MACE-MPA-0 (machine-learned potential) run on CoNi₅Al₆ [P2/m], (001) biaxial strain, ε = -2.4% finished: atomic volume = 12 A^3/atom